1. a single Cu adatom on Al(111) with Mg in a quarter of its top layer: transition-state theory on PBEsol with r2SCAN+rVV10's prefactor (remark: not checked against measurements; the added element's arrangement is assumed; the prefactor is assumed, and may be tenfold off) exchange frequency per pathway with a surface atom at 25 °C 1.1e+07 s⁻¹, exchange frequency per pathway with a surface atom at 100 °C 1.4e+08 s⁻¹, exchange frequency per pathway with a surface atom at 250 °C 2.6e+09 s⁻¹, exchange frequency per pathway with a surface atom at 400 °C 1.3e+10 s⁻¹
2. Si(111)-H (one H per top Si atom) with Cl substituted for H at 5.2 nm⁻², one impact of a neutral 25 eV Ar atom, normal impact, in-plane distance from the aim point 1.16 Å for Cl (height 2.0 Å) and 1.16 Å for Si (depth 0.1 Å), sample at 0 K, depths referenced to the topmost host atom, negative outward: r2SCAN molecular dynamics (remark: one trajectory, not a mean) distance from the projectile to the nearest atom at 34.8 fs 2.35 Å, distance from the projectile to the nearest atom at 43.3 fs 2.36 Å, distance from the projectile to the nearest atom at 79.4 fs 2.25 Å, distance from the projectile to the nearest atom at 141 fs 2.68 Å, distance from the projectile to the nearest atom at 231.5 fs 2.94 Å, distance from the projectile to the nearest atom at 293.9 fs 4.07 Å
3. bare (10-10) face of GaN, surface Ga atom (bonded to 3 N, and to O of the adsorbate; 0.1 Å below the adsorbate-free surface's top heavy atom; one of 5 alike) beside reacted W(CO)6 (split into C6O5W (on Ga and N) and O (on Ga)), adsorption density 1.01 nm⁻²: r2SCAN on r2SCAN+rVV10 geometries (remark: other products may be lower) Ga Bader charge (ground state) 1.63 e, Bader atomic charge q(Ga) in the core-hole final state, hole charge counted 1.93 e, highest minus lowest initial-state Ga 2p3/2 core-level shift (CLS) among like atoms 0.66 eV
4. adsorbate-free cubic-phase TaN(100) with structural distortion, surface Ta atom (bonded to 5 N, and to Cl of the adsorbate; 0.5 Å below the adsorbate-free surface's top heavy atom) beside reacted SiH3Cl (split into SiH2 (on N and Ta), H (on Ta) and Cl (on Ta)), adsorption density 0.65 nm⁻²: r2SCAN ΔSCF on r2SCAN+rVV10 geometries (remark: its lab check passed, but had no case like this; the thin slab distorts; the surface is metastable, as it has a lower form; the slab is probably too thin, so it may be 0.4 eV off; other products may be lower) tantalum 4f7/2 core-electron binding energy shift (ΔCEBE) from the same level in the substrate 0.00 eV, Ta 4f7/2 CLS in the initial-state approximation, relative to the substrate peak -0.14 eV, final-state contribution to the Ta 4f7/2 core-level shift relative to the substrate peak 0.14 eV
5. H_Si in NiSi(010) (Ni/Si-terminated, site depth 5.0 Å), b shortest, a intermediate, c longest axis, H at the side of the vacancy, vacancy formation counted: r2SCAN+rVV10 on rescaled rev-vdW-DF2 geometries (remark: the same calculation in rev-vdW-DF2 missed its lab check on pure metals) substitutional energy of H in place of Si (H from ½ H<sub>2</sub> gas, Si to bulk Si) 1.52 eV
6. amorphous Ga<sub>2</sub>O<sub>3</sub>, Ga atom (bonded to 4 O; to 5 O without the defect; 2.27 Å from the defect) at an O vacancy holding one H (charge +1; as H on metal; the missing O was bonded to 3 Ga; nearest metals Ga at 1.7 Å, Ga at 2.1 Å, Ga at 2.3 Å, Ga at 3.3 Å and Ga at 3.3 Å): LAK on r2SCAN geometries (remark: such values missed their lab check; a learned potential made the glass) ⁷¹Ga NMR quadrupolar coupling parameter C_Q 31.9 MHz
7. unsupported (010) thin film of brookite-phase TiO<sub>2</sub> with 6 cation layers, indexing cell 9.2 Å × 5.4 Å × 5.1 Å, H<sub>2</sub>O uptake of 2 per 47 Å² per side: LDA on r2SCAN+rVV10 geometries (remark: not checked against measurements; these methods wrongly put other TiO2 phases below rutile) energy with respect to bulk rutile (P42/mnm) and gas-phase H<sub>2</sub>O at 0 K -8.4 meV per cation, energy of the parent bulk crystal relative to bulk rutile (P42/mnm) -31.7 meV per cation
8. amorphous indium gallium zinc oxide with an atomic ratio of In:Ga:Zn = 1:4:1, O atom (neighbours Ga at 1.80 Å (which has 4 O), Ga at 1.81 Å (4 O), Ga at 2.03 Å (6 O)), defect-free quenched configuration #6, spectral broadening 1 eV, measured ZnO peak used as the energy calibration standard: LAK with a full core hole on r2SCAN geometries (remark: such values missed their lab check; a learned potential made the glass) oxygen K-edge XAS onset (0.25 Mb cross-section threshold) 532.51 eV, intensity-weighted mean energy of the O K-edge absorption (528–548 eV) 538.82 eV, energy of the 1st of 3 peaks in the oxygen K-edge X-ray absorption spectrum 535.3 eV, energy of the 2nd of 3 peaks in the O K-edge XANES 539.7 eV, O K-edge photoabsorption peak location (no. 3 of 3) 545.7 eV